Calculated properties

Na3Sn2Cl7 in P1
functional: HISS
band gap calculated with HISS: 4.29 eV
calculated HISS minimum direct gap minus fundamental gap: 0.11 eV